Simulation summary

Calculations on a CdTl2GeS4(001) slab [#121] (16.2 Å film) with SevenNet-l3i5 (machine-learned potential) yield a surface energy of 0.53 J/m².

With HSE06, we obtain for Ga4P3As [Cmc21] a calculated widest gap near the Fermi level of 1.936 eV and a calculated gap between filled and empty levels of 1.936 eV. Experimentally, GaP0.75As0.25 (alloy, F-43m) has a band gap of 2.12 eV (300 K, indirect, single-crystal epitaxial film, optical measurement).